Crystal  Symmetry  Theory  Result
CsGeF5  Imma  DFT (r2SCAN)  n(F 2p) per atom summed over filled states 5.6; mean energy of the filled fluorine 2p states measured from the valence band edge -1.71 eV
monoclinic terbium(III) oxide  -  DFT (r2SCAN)  n(Tb 5d) per atom summed over filled states 1.2; mean energy of the filled terbium 5d states measured from the valence band edge -2.12 eV; n(O 2p) per atom summed over filled states 4.9; mean energy of the filled oxygen 2p states measured from the valence band edge -1.50 eV
HfZn2Ga5  C2/m, no. 12  DFT (r2SCAN)  n(Ga 4p) per atom summed over filled states 2.3; Ga 4p-band center vs. E_F (occupied states) -3.92 eV
AgMgCrF6  P-31c, no. 163  r2SCAN+U  n(Ag 4d) per atom summed over filled states 10; mean energy of the filled silver 4d states measured from the valence band edge -0.62 eV; n(Cr 3d) per atom summed over filled states 3.9; mean energy of the filled chromium 3d states measured from the valence band edge -2.77 eV; n(F 2p) per atom summed over filled states 5.7; mean energy of the filled fluorine 2p states measured from the valence band edge -4.49 eV